| Compound | Case | Theory | r(Si–Si_leaving) [Å] | Absolute value of the imaginary frequency [cm⁻¹] | Length of the forming Si–F bond [Å] | Attack angle relative to the bond to the leaving group [deg] |
|---|---|---|---|---|---|---|
| first transition state in the aqueous cleavage of the Si-Si bond of Si(OH)3-SiH3 (a cluster model of silicon) by HF | 2 further explicit waters, etchant at 1 mol/L, associative path; at this point: Si-F forms and 2 H transfers | B3LYP-D4/C-PCM | 2.347 | 330 | 1.882 | 84 |